First-principles data

According to r²SCAN+rVV10, a surface Ru atom (bonded to H and 9 Ru; 1.2 Å below the adsorbate-free surface's top heavy atom) beside intact adsorbed GaMe3 on Ru(0001) surface with a 1/4 ML p(2×2) oxygen adlayer in hcp hollow sites (at a coverage of 0.99/nm²) (remark: at best metastable, as a reacted form is lower) has a bond distance R(Ru–H) of 2.00 Å, a smallest bonded Ru–Ru distance of 2.58 Å and a Ru-Ru bond length (max) of 2.72 Å.
According to r²SCAN+rVV10, a surface Ru atom (bonded to H, 6 Al and 4 Ru, and to C of the adsorbate; 0.1 Å above the adsorbate-free surface's top heavy atom) beside reacted ZnEt2 (split into C2H5Zn (on Ru) and C2H5 (on Ru)) on bare RuAl(110) (coverage 1.00 per nm²) (remark: other products may be lower) has a bond distance R(Ru–H) of 1.91 Å, a d_min(Ru–Al) of 2.53 Å, a maximum bond distance r_max(Ru–Al) of 2.65 Å, a smallest bonded Ru–Ru distance of 2.89 Å, a Ru-Ru bond length (max) of 3.04 Å and a length of the Ru-C bond to the adsorbed species of 2.30 Å.